Computed values

At the r²SCAN+rVV10 level, CaAlGeH (space group R-3m) shows a heat of formation of -0.54 eV per atom. According to r²SCAN, monoclinic Ca₂GaO₆Pa (space group P2₁/c) has an elastic shear modulus of 64 GPa and an elastic modulus (E) of 168 GPa.